## intermetallic Fe$_2$Co$_9$Pd [No. 156], -1% uniaxial strain parallel to [0001]
r²SCAN results
net magnetization: 1.8 Bohr magnetons per atom

## Pb$_2$Hf$_7$O$_{16}$ (lead hafnium oxide) [No. 148], [1$\bar{1}$00]–[0001] shear strain: +3.6%
HSE results
calculated band-gap energy: 4.5 eV

## VTe$_2$ (vanadium telluride) [No. 186], under an applied pressure of 2 GPa
DFT-LDA results
remark: doubtful
maximum local spin moment: 0.000 Bohr magnetons

## ScInS3 [P2/m]
HSE results
volume: 29 Å³/atom

## MoP$_2$ (molybdenum phosphide) [No. 12]
OFR2 results
mean density of states in a window of roughly ±0.2 eV centred on E$_F$: 0.247 states/eV per atom

## intermetallic Mg$_2$Y$_3$Al [No. 164]
mBEEF results
heat of formation: -0.3 eV per atom

## HfPt$_2$Se$_3$Te$_3$ [No. 8]
DFT-LDA results
remark: doubtful: it includes the strain energy of another functional's geometry
heat of formation: -0.5 eV per atom

## GdGaO$_3$ (gadolinium gallium oxide) [No. 221]
DFT-LDA results
net magnetization: 1.4 Bohr magnetons per atom

## AsCl$_3$ [No. 148], under an applied pressure of 4 GPa
DFT-LDA results
remark: doubtful: it relaxed to a cell whose proportions differ from the given one's by over 8%; without LO-TO splitting
top zone-centre optical mode: 321 cm-1

## SrCrF$_6$ (strontium chromium fluoride) [No. 166]
GGA-PBEsol results
maximum local spin moment: 1.603 Bohr magnetons

## Ca$_7$In$_3$O$_2$ (calcium indium oxide) [No. 65]
SCAN+rVV10 results
mean density of states in a window of roughly ±0.4 eV centred on E$_F$: 0.308 states/eV per atom

## Ba$_2$LaTaO$_6$ (barium lanthanum tantalum oxide) [No. 12], +1% axial strain along [100] at fixed cross-section
r²SCAN results
remark: doubtful
directionally averaged hole effective mass (harmonic mean): 1.817 m0